## the reaction WOCl4* → WOCl3* + Cl* on Si-terminated tetragonal WSi2(112) precovered with 12.1 O per nm², 1.24 nm² cell
RPBE//rev-vdW-DF2 results
remark: the barrier may be far too high, as the path may not begin at the reactant's lowest pose; the surface itself rearranges; the layer rearranges into a higher form than its reference, and a lower one may exist; may include a further rebuilding of the surface; a lower path, on which other bonds change too, may exist; it binds differently on the clean surface; the clean surface's value is doubtful
transition-state destabilization relative to the clean surface, both energies referenced to the gas (positive = less stable): 2.75 eV

## an O vacancy near the interface of Hf0.5Zr0.5O2/SiO2 on Si(001), 0.1 Å into the amorphous SiO2 from interface 2, the first interface of SiO2 with Hf0.5Zr0.5O2, at a site bonded to 1 Hf + 1 Si + 1 Zr, Fermi level at the VBM of Si, against O2 molecules
hybrid DFT (HSE06) results
remark: one site in one model; not checked against measurements
formation energy, charge state +1: 5.18 eV
formation energy, charge state 0: 6.20 eV

## amorphous Ga-Zn oxide (Ga:Zn = 2:1), Ga atom (bonded to 4 O at 1.79 to 1.92 Å) (the lower in coupling of 2 such), defect-free, quenched sample 7
r²SCAN with semicore states results
remark: such values missed their lab check; a learned potential made the glass
⁷¹Ga quadrupolar coupling constant C_Q: -22.6 MHz

## dissociation of adsorbed CH₃C(CH₂)OH into adsorbed CH₃C(CH)OH and H on the Al/Ru-terminated RuAl(110) surface
rev-vdW-DF2 results
remark: not checked against measurements
energy of reaction with all species adsorbed separately: -0.41 eV